Simulation summary

* ScRh3 [Pm-3m], on the lattice of TaRh3: DFT-r2SCAN average nearest-neighbor distance 2.732 Å, mean Sc-site bond distance (CN = 12) 2.732 Å